Simulation summary

Formula & Space group & Case & Theory & Remark & Result \\
\hline
pseudomorphic Ag/ML-WS$_{2}$, where ML denotes a single layer of WS$_{2}$ & - & 2 monolayers & r²SCAN+rVV10 & - & work function, φ 4.60 eV; nearest-neighbour distance between first-layer atoms and substrate S atoms 2.63 Å; net Bader charge per atom of the first layer 0.08 e; absolute value of the Hirshfeld-projected spin moment per atom, top layer 0.00 μ_B; top-layer ε$_{d}$ relative to E$_{F}$ -4.16 eV \\
Si/Ti-terminated (131) surface of C54-type TiSi$_{2}$ with an adsorbed CH$_{3}$CH(CH$_{3}$)O layer (lattice constants a < b < c) & - & 1.11 nm² cell & rev-vdW-DF2 & - & WF at 3.6 per nm² 3.56 eV; average Bader charge per adsorbate at a coverage of 3.6 nm⁻² -0.61 e; WF at 4.5 per nm² 3.38 eV; average Bader charge per adsorbate at a coverage of 4.5 nm⁻² -0.66 e; WF at 5.4 per nm² 3.16 eV; average Bader charge per adsorbate at a coverage of 5.4 nm⁻² -0.69 e \\
Au & Fm-3m & free-standing [110] NW (diameter 0.48 nm), 3 atoms per repeat & PBEsol on rescaled r²SCAN geometries & this method missed its lab check on elements' work functions & electron work function 5.51 eV \\
CoSi$_{2}$ & Fm-3m & unsupported (111) film with a thickness of 3.07 nm, made, 30 atomic layers, both faces Si-terminated and cut 0.77 Å above the next Co layer & r2SCAN meta-GGA & this method missed its lab check on elements' work functions & electron work function 5.23 eV \\
NiSi$_{2}$ & Fm-3m & unsupported (111) film with a thickness of 1.24 nm, made, 12 atomic layers, both faces Si-terminated and cut 0.78 Å above the next Ni layer & PBEsol on rescaled r²SCAN geometries & this method missed its lab check on elements' work functions & electron work function 4.58 eV \\
NiSi & Pnma & free-standing 1.17 nm thick (010) film, 7 atomic layers, with 3.5 O atoms/nm² adsorbed in an ordered layer on the top face & r2SCAN meta-GGA & this method missed its lab check on elements' work functions & (Φ$_{top}$ + Φ$_{bottom}$)/2 4.93 eV \\
MoP & P-6m2 & unsupported (0001) film with a thickness of 1.11 nm, made, 7 atomic layers, both faces Mo-terminated & RPBE on rescaled r²SCAN geometries & this method missed its lab check on elements' work functions & electron work function 3.91 eV \\
adsorbate-free Cu(110) & - & 0.72 nm² cell & rev-vdW-DF2//r²SCAN+rVV10 & - & E$_{vac}$ − E$_{F}$ 4.73 eV \\
pseudomorphic zinc on rhodium (100) & - & 2 monolayers & r²SCAN+rVV10 & - & work function, φ 4.43 eV; nearest-neighbour distance between first-layer atoms and substrate Rh atoms 2.60 Å; net Bader charge per atom of the first layer 0.23 e; absolute value of the Hirshfeld-projected spin moment per atom, top layer 0.00 μ_B \\
CO-covered Ru/Si-terminated RuSi(110) in the CsCl structure & - & 0.97 nm² cell & rev-vdW-DF2 & - & WF at 8.2 per nm² 5.71 eV; average Bader charge per adsorbate at a coverage of 8.2 nm⁻² -0.19 e; WF at 9.3 per nm² 5.62 eV; average Bader charge per adsorbate at a coverage of 9.3 nm⁻² -0.22 e; WF at 10.3 per nm² 5.59 eV; average Bader charge per adsorbate at a coverage of 10.3 nm⁻² -0.25 e \\
WC & P-6m2 & free-standing 0.6 nm diameter [2-1-10] nanowire, 8 atoms per repeat, as W4C4 & RPBE on rescaled r²SCAN geometries & this method missed its lab check on elements' work functions & electron work function 4.59 eV \\
Pt & Fm-3m & unsupported (110) film with a thickness of 3.05 nm, made, 22 atomic layers & DFT (PBEsol) & this method missed its lab check on elements' work functions & electron work function 5.41 eV \\
bare Ir(100) & - & 1.18 nm² cell & r²SCAN+rVV10 & - & E$_{vac}$ − E$_{F}$ 5.73 eV \\
H adsorbed on clean Mo(110), coverage 14.3 nm⁻² & - & 0.84 nm² cell & RPBE//r²SCAN+rVV10 & r2SCAN+rVV10 missed its lab check on level shifts & E$_{vac}$ − E$_{F}$ 4.50 eV; Φ(modified) − Φ(unmodified) 0.12 eV \\
pseudomorphic iridium on niobium (110) & - & 2 monolayers & r²SCAN+rVV10 & - & work function, φ 5.49 eV; nearest-neighbour distance between first-layer atoms and substrate Nb atoms 2.65 Å; net Bader charge per atom of the first layer -0.46 e; absolute value of the Hirshfeld-projected spin moment per atom, top layer 0.65 μ_B; top-layer ε$_{d}$ relative to E$_{F}$ -1.91 eV \\
AlCl/Al$_{3}$Sc(111), Al/Sc-terminated surface & - & 1.16 nm² cell & rev-vdW-DF2 & - & WF at 10.3 per nm² 5.29 eV; average Bader charge per adsorbate at a coverage of 10.3 nm⁻² -0.18 e \\
I/ε-TaN(10-11) (atomic adlayer, N-terminated substrate) & - & 1.12 nm² cell & rev-vdW-DF2 & - & WF at 6.3 per nm² 4.96 eV; average Bader charge per adsorbate at a coverage of 6.3 nm⁻² -0.40 e \\
Rh & Fm-3m & free-standing 0.27 nm thick (110) film, 2 atomic layers & PBEsol on rescaled r²SCAN geometries & this method missed its lab check on elements' work functions & electron work function 5.18 eV \\
NiAl & Pm-3m & free-standing [100] NW (diameter 2.14 nm), 88 atoms per repeat, as Al44Ni44 & RPBE on rescaled r²SCAN geometries & this method missed its lab check on elements' work functions & electron work function 4.36 eV \\
TiAl & P4/mmm & free-standing [110] NW (diameter 0.76 nm), indices of the four-atom cell, 8 atoms per repeat, as Al4Ti4 & RPBE on rescaled r²SCAN geometries & this method missed its lab check on elements' work functions & electron work function 3.96 eV \\
MoSi$_{2}$ & I4/mmm & free-standing [001] NW (diameter 0.44 nm), 9 atoms per repeat, as Mo3Si6 & PBEsol on rescaled r²SCAN geometries & this method missed its lab check on elements' work functions; partly reconstructed from the ideal cut & electron work function 4.27 eV \\
an adlayer of atomic Ru on Al-terminated RuAl(100) & - & 1.07 nm² cell & rev-vdW-DF2 & lies above a mixture of thinner and denser layers in rev-vdW-DF2 & WF at 3.7 per nm² 4.24 eV; average Bader charge per adsorbate at a coverage of 3.7 nm⁻² -1.20 e; WF at 5.6 per nm² 4.43 eV; average Bader charge per adsorbate at a coverage of 5.6 nm⁻² -1.09 e; WF at 7.4 per nm² 4.52 eV; average Bader charge per adsorbate at a coverage of 7.4 nm⁻² -1.05 e \\
an adlayer of NH3 on Sc/Si-terminated ScSi(010) (axes c < a < b) & - & 1.16 nm² cell & rev-vdW-DF2 & the program warned about an electronic state & WF at 5.2 per nm² 2.45 eV; average Bader charge per adsorbate at a coverage of 5.2 nm⁻² -0.16 e; WF at 6.9 per nm² 2.54 eV; average Bader charge per adsorbate at a coverage of 6.9 nm⁻² -0.18 e; WF at 7.7 per nm² 2.52 eV; average Bader charge per adsorbate at a coverage of 7.7 nm⁻² -0.18 e \\
H adsorbed on clean Al(111), coverage 21.8 nm⁻² & - & 0.83 nm² cell & rev-vdW-DF2//r²SCAN+rVV10 & a rebuilt layer, which a real surface needn't reach; r2SCAN+rVV10 missed its lab check on level shifts & E$_{vac}$ − E$_{F}$ 4.39 eV; Φ(modified) − Φ(unmodified) 0.15 eV \\